| Crystal | Space group | Case | Functional | Remark | Result | measured |
|---|---|---|---|---|---|---|
| CsLaPbF6 | #143 | ordering with P3 symmetry, 60% of pairs unlike | HSE06 | - | cell length a 6.865 Å; unit cell dimension c 3.846 Å; density 6.274 g/cc; average nearest-neighbour interatomic distance 2.478 Å | - |
| SmYCo | #71 | (100)-plane biaxial strain: +0.5% | PBEsol | doubtful | cell length a 3.665 Å; unit-cell edge length b 6.858 Å; unit cell dimension c 11.73 Å; density 6.716 g/cc; average nearest-neighbour interatomic distance 2.602 Å; min. Y–1NN distance 2.754 Å | - |
| MnFePtNi | #47 | - | PBEsol | - | cell length a 3.639 Å; unit-cell edge length b 3.662 Å; unit cell dimension c 3.679 Å; density 12.35 g/cc; average nearest-neighbour interatomic distance 2.581 Å; min. Pt–1NN distance 2.581 Å | - |
| SiPd2 | #139 | - | r2SCAN | - | cell length a 2.951 Å; unit cell dimension c 9.675 Å; density 9.494 g/cc; average nearest-neighbour interatomic distance 2.504 Å; min. Pd–1NN distance 2.504 Å; longest Pd–X distance (X = first-shell neighbor) 2.951 Å | SiPd2 (P-62m): density = 9.59 g/cm³ |
| Pb3CdSe4 | Amm2 | at 3 GPa | r2SCAN+rVV10 | - | cell length a 8.612 Å; unit-cell edge length b 4.075 Å; unit cell dimension c 11.71 Å; density 8.481 g/cc; average nearest-neighbour interatomic distance 2.787 Å; min. Se–1NN distance 2.660 Å | - |
| Mg2Sc2Cu | I4/mmm | - | PBEsol | - | cell length a 3.250 Å; unit cell dimension c 19.22 Å; density 3.305 g/cc; average nearest-neighbour interatomic distance 2.900 Å | - |
| Mn3PtN | P-4m2 | - | PBEsol | - | cell length a 3.851 Å; unit cell dimension c 3.813 Å; density 10.98 g/cc; average nearest-neighbour interatomic distance 2.061 Å | - |
| W4Se5S3 | #8 | - | r2SCAN+D3(BJ) | - | cell length a 26.32 Å; unit-cell edge length b 3.250 Å; unit cell dimension c 5.619 Å; density 8.656 g/cc; average nearest-neighbour interatomic distance 2.455 Å; angle β between the conventional lattice vectors a and c 101.7 deg | - |
| B3N2As | #155 | (0001)-plane biaxial strain: -1.5% | r2SCAN+rVV10 | - | cell length a 4.349 Å; unit cell dimension c 28.50 Å; density 2.889 g/cc; average nearest-neighbour interatomic distance 1.535 Å; min. N–1NN distance 1.425 Å; longest N–X distance (X = first-shell neighbor) 1.450 Å | - |
| C12H4F4Cl2O2 | #2 | P = 3 GPa | r2SCAN+D3(BJ) | - | cell length a 5.232 Å; unit-cell edge length b 5.293 Å; unit cell dimension c 9.364 Å; density 2.143 g/cc; average nearest-neighbour interatomic distance 1.265 Å; min. C–1NN distance 1.079 Å | - |
| Ca3LaSe4 | #65 | under uniaxial strain of -2.25% in the [010] direction | r2SCAN | - | cell length a 8.506 Å; unit-cell edge length b 11.71 Å; unit cell dimension c 4.226 Å; density 4.539 g/cc; average nearest-neighbour interatomic distance 2.916 Å; min. La–1NN distance 2.968 Å | - |
| Ta4ZnGaC2 | #187 | - | r2SCAN | - | cell length a 3.114 Å; unit cell dimension c 13.59 Å; density 12.85 g/cc; average nearest-neighbour interatomic distance 2.332 Å | - |
| BaAuRhP2 | #119 | - | PBEsol | doubtful | cell length a 4.144 Å; unit cell dimension c 11.92 Å | - |
| MgIn2Se2Te2 | #5 | (001)-plane biaxial strain: -1.2% | HSE06 | - | cell length a 8.472 Å; unit-cell edge length b 11.88 Å; unit cell dimension c 6.114 Å; density 4.923 g/cc; average nearest-neighbour interatomic distance 2.649 Å; min. Se–1NN distance 2.589 Å | - |
| Rb4O8ICl3 | #44 | under uniaxial strain of -2% in the [010] direction | r2SCAN | - | cell length a 6.503 Å; unit-cell edge length b 15.36 Å; unit cell dimension c 6.498 Å; density 3.598 g/cc; average nearest-neighbour interatomic distance 1.968 Å; min. O–1NN distance 1.573 Å | - |
| PtPd3Ga4 | #146 | - | r2SCAN | - | cell length a 6.960 Å; unit cell dimension c 8.466 Å; density 11.13 g/cc; average nearest-neighbour interatomic distance 2.549 Å | - |